Simulation summary

1. Fe4Co3 in I4/mmm: mBEEF net spin moment 2.39 μB per atom
2. W3VSe8 in P-6m2: HSE06 net spin moment 0.08 μB per atom
3. CrRbSe2 in C2/c: PBEsol+SOC net spin moment 0.00 μB per atom
4. Co3NiAl6 in Amm2, on the lattice of Ru3NiAl6: HISS net spin moment 0.32 μB per atom